First-principles data

compound  theory  remark  result
Ru monomer at a B step, the kind with triangular microfacets, on Ru(0001)  r²SCAN+rVV10  this method missed its lab check on barriers; the program warned about an electronic state; functionals disagree on its spin; the slab's magnetism may be an artefact  diffusion barrier for hops on the terrace above the step 0.502 eV; E_a for hopping along the step foot 0.653 eV; E_hop for descent over the step (from the upper edge) 0.601 eV; Ehrlich–Schwoebel barrier for hopping (step-descent saddle energy minus terrace saddle energy) 0.336 eV; step-down diffusion barrier via atomic exchange, relative to the upper-edge site 0.504 eV; Ehrlich–Schwoebel barrier for exchange (step-descent saddle energy minus terrace saddle energy) 0.240 eV
Mo adatom at a close-packed step on Mo(110) with Ta at alternate step-edge sites  PBEsol  the same calculation in r2SCAN+rVV10 missed its lab check on barriers; the added element's arrangement is assumed  diffusion barrier for hops on the terrace above the step 0.720 eV; E_a for hopping along the step foot 0.689 eV; E_hop for descent over the step (from the upper edge) 2.177 eV; Ehrlich–Schwoebel barrier for hopping (step-descent saddle energy minus terrace saddle energy) 1.695 eV; step-down diffusion barrier via atomic exchange, relative to the upper-edge site 0.725 eV; Ehrlich–Schwoebel barrier for exchange (step-descent saddle energy minus terrace saddle energy) 0.242 eV
single Rh adatom at a B-type step on Rh(111) with 50% Mg in the edge row, at every other site  r²SCAN+rVV10  this method missed its lab check on barriers; the adatom is metastable, as it's lower once it enters or rearranges the surface; the slab's magnetism may be an artefact; the added element's arrangement is assumed  diffusion barrier for hops on the terrace above the step 0.221 eV; E_a for hopping along the step foot 0.691 eV; E_hop for descent over the step (from the upper edge) 1.180 eV; Ehrlich–Schwoebel barrier for hopping (step-descent saddle energy minus terrace saddle energy) 0.885 eV; step-down diffusion barrier via atomic exchange, relative to the upper-edge site 0.365 eV; Ehrlich–Schwoebel barrier for exchange (step-descent saddle energy minus terrace saddle energy) 0.070 eV
single Cu adatom at a B-type step on Cu(111) with 50% Si in the edge row, at every other site  RPBE  the same calculation in r2SCAN+rVV10 missed its lab check on barriers; the added element's arrangement is assumed  diffusion barrier for hops on the terrace above the step 0.108 eV; E_a for hopping along the step foot 0.461 eV; E_hop for descent over the step (from the upper edge) 0.223 eV; Ehrlich–Schwoebel barrier for hopping (step-descent saddle energy minus terrace saddle energy) 0.142 eV; step-down diffusion barrier via atomic exchange, relative to the upper-edge site 0.246 eV; Ehrlich–Schwoebel barrier for exchange (step-descent saddle energy minus terrace saddle energy) 0.164 eV
single Cu adatom at an A step (with a square microfacet) of Ir(111)  RPBE  the same calculation in r2SCAN+rVV10 missed its lab check on barriers  diffusion barrier for hops on the terrace above the step 0.140 eV; E_a for hopping along the step foot 0.559 eV; E_hop for descent over the step (from the upper edge) 0.131 eV; Ehrlich–Schwoebel barrier for hopping (step-descent saddle energy minus terrace saddle energy) -0.018 eV